DFT results

## low quartz (SiO2), (K_i–Ga_Si) defect complex, charge 0, atom: O with 1 Si at 1.59 Å, 1 Ga at 1.85 Å and 1 K at 2.38 Å, 1.8 Å from the defect
PBEsol ΔSCF on r2SCAN geometries results
remark: such values missed their lab check
core-level O 1s binding-energy shift (relative to the perfect crystal): -1.20 eV

## melt-quenched amorphous InGaZnO4 (quench rate 3 K/ps), O atom (neighbours Ga at 1.86 Å (which has 4 O), Ga at 1.98 Å (6 O), In at 2.19 Å (6 O); 2.5 Å from the defect) at interstitial H (charge -1; as H on metal; nearest metals In at 1.8 Å, Zn at 2.5 Å, Ga at 2.9 Å, In at 3.1 Å and Ga at 3.1 Å)
LAK ΔSCF on r2SCAN geometries results
remark: not checked against measurements; a learned potential made the glass; usually not the lowest form at this charge; includes a lasting rearrangement of the glass; without the cell's charged background, about 0.2 eV higher per unit of positive charge
core-level O 1s binding-energy shift (relative to its element's mean in the defect-free film): -0.44 eV

## amorphous Ga-Zn-O with Ga:Zn = 1:2, O atom (neighbours Ga at 1.84 Å (which has 4 O), Zn at 1.89 Å (4 O), Zn at 1.94 Å (4 O)), quenched, defect-free, sample ID 5
r2SCAN ΔSCF results
remark: not checked against measurements; a learned potential made the glass
core-level O 1s binding-energy shift (relative to its element's mean in the defect-free film): 0.03 eV

## SiO2 on (11-20)-oriented SiC (4H polytype), O atom (bonded to 1 C at 1.42 Å and 1 Si at 1.68 Å with an angle of 116°; 1.4 Å from the defect's centre; 0.4 Å into the amorphous SiO2 from the interface) at a Si vacancy (charge +1; spin moment 1 μB; 0.7 Å into the 4H-SiC from the interface) in a stack
r2SCAN ΔSCF on HSE06 geometries results
remark: atoms' shifts narrowly missed their lab check; one small model of the interface; the mean of any spin-split line; includes a wider rearrangement of the stack; atoms move off their sites
core-level O 1s binding-energy shift (relative to the mean line inside the amorphous SiO2 without the defect): 0.33 eV

## a-ZrO2 on a-SiO2, O atom (bonded to 3 Zr at 1.96 to 2.18 Å; 3.3 Å from the defect's centre; 1.6 Å into the amorphous ZrO2 from the interface) at an O vacancy (charge +2; 2.8 Å into the amorphous ZrO2 from the interface) in a stack
r2SCAN ΔSCF on HSE06 geometries results
remark: atoms' shifts narrowly missed their lab check; one small model of the interface; includes a wider rearrangement of the stack; atoms move off their sites
core-level O 1s binding-energy shift (relative to the mean line inside the amorphous ZrO2 without the defect): 0.56 eV

## cubic Y2O3, (Zr_Y–Ge_Y) defect complex, charge 0, on the Y site with 6 O at 2.28 Å and the Y site with 6 O at 2.25 to 2.33 Å, atom: O with 1 Zr at 2.10 Å and 2 Y at 2.20 to 2.21 Å, 2.1 Å from the defect
PBEsol ΔSCF on r2SCAN geometries results
remark: such values missed their lab check
core-level O 1s binding-energy shift (relative to the perfect crystal): -0.32 eV

## monoclinic HfO2 (P2_1/c), (Li_i–Lu_Hf) defect complex, charge 0, atom: O with 1 Li at 1.81 Å, 2 Hf at 2.05 to 2.12 Å and 1 Lu at 2.21 Å, 1.8 Å from the defect
HSE06 ΔSCF on r2SCAN geometries results
remark: such values missed their lab check
core-level O 1s binding-energy shift (relative to the same site in the perfect crystal): -0.05 eV
core-level O 1s binding-energy shift (relative to the mean over O's sites in the perfect crystal): -0.31 eV

## amorphous Ga-Zn-O with Ga:Zn = 1:5, O atom (neighbours Ga at 1.78 Å (which has 4 O), Ga at 1.79 Å (4 O); 3.28 Å from the defect) at an O vacancy holding one H (charge -1; as H on metal; the missing O was bonded to 2 Ga and 1 Zn; nearest metals Ga at 1.6 Å, Zn at 2.0 Å, Ga at 2.9 Å, Zn at 3.0 Å and Zn at 3.3 Å)
LAK ΔSCF on r2SCAN geometries results
remark: not checked against measurements; a learned potential made the glass; metals trap two of the electrons, and in HSE06 such forms are almost never as stable as charge +1; without the cell's charged background, about 0.2 eV higher per unit of positive charge
core-level O 1s binding-energy shift (relative to its element's mean in the defect-free film): -0.22 eV

## m-ZrO2, (Ta_Zr–Mg_Zr) defect complex, charge -1, atom: O with 1 Ta at 1.99 Å, 1 Zr at 2.06 Å and 1 Mg at 2.12 Å, 2.0 Å from the defect
PBEsol ΔSCF on r2SCAN geometries results
remark: such values missed their lab check
core-level O 1s binding-energy shift (relative to the same site in the perfect crystal): -0.27 eV
core-level O 1s binding-energy shift (relative to the mean over O's sites in the perfect crystal): -0.49 eV

## HfO2-on-SiO2 dielectric stack on the (110) surface of silicon, O atom (bonded to 1 Si at 1.62 Å and 1 Hf at 2.06 Å with an angle of 137°; 2.1 Å from the defect's centre; 0.3 Å into the amorphous HfO2 from the SiO2/HfO2 interface nearest the channel's upper face) at an O vacancy (charge +2; 0.9 Å into the amorphous HfO2 from the SiO2/HfO2 interface nearest the channel's upper face) in a stack
r2SCAN ΔSCF on HSE06 geometries results
remark: atoms' shifts narrowly missed their lab check; one small model of the interface; includes a wider rearrangement of the stack; a final state kept from drawing electrons into an empty level
core-level O 1s binding-energy shift (relative to the same atom without the defect): 0.06 eV

## bare Al(111) surface, O atom (bonded to 3 Al of the surface) of reacted N2O (split into N2 (with no bond to the surface) and O (on Al)), adsorbate coverage of 0.91 per nm²
PBEsol ΔSCF on r2SCAN+rVV10 geometries results
remark: not checked against measurements; other products may be lower
core-level O 1s binding-energy shift (relative to O bonded to N in gaseous N2O, after adding the adsorbate-free surface's work function): -6.67 eV

## SiO2 on (001) silicon, O atom (bonded to 2 Si at 1.60 to 1.73 Å with an angle of 137°; 3.7 Å from the defect's centre; 0.2 Å into the amorphous SiO2 from the interface) at a regular Si-Si bond with added H (charge -1; 0.3 Å into the amorphous SiO2 from the interface) in a stack
r2SCAN ΔSCF on HSE06 geometries results
remark: atoms' shifts narrowly missed their lab check; one small model of the interface; the passivant doesn't stay bonded at the defect
core-level O 1s binding-energy shift (relative to the mean line inside the amorphous SiO2 without the defect): -2.26 eV